Relaxed structures from a DFT study of the gas-phase insertion WBr5 + SiCl2 → W(SiBrCl2)Br4

They can include metastable forms and fragments. Learned potentials proposed many of the starting structures.

A free molecule (5 Br, 2 Cl, 1 Si and 1 W atoms, doublet), relaxed in ωB97X-D3(BJ):
9
pbc="F F F"
W 0.736 0.207 -0.771
Br 1.468 -2.025 -0.156
Br 0.449 -0.059 -3.125
Br 2.929 1.021 -0.298
Br -0.126 2.457 -0.468
Cl -0.802 -1.818 2.358
Si -0.851 -0.224 1.111
Cl -1.875 1.183 2.145
Br -1.927 -0.743 -0.797

The reactants' complex (5 Br, 2 Cl, 1 Si and 1 W atoms, doublet), relaxed in ωB97X-D3(BJ):
9
pbc="F F F"
W 0.064 -0.944 -0.44
Br -1.496 -2.43 -1.474
Br 1.937 -2.404 -0.749
Br 0.474 0.387 -2.394
Br -1.815 0.829 0.036
Br -0.393 -1.647 1.824
Cl -0.022 3.641 0.779
Si -0.27 1.807 1.734
Cl 1.52 0.759 0.685
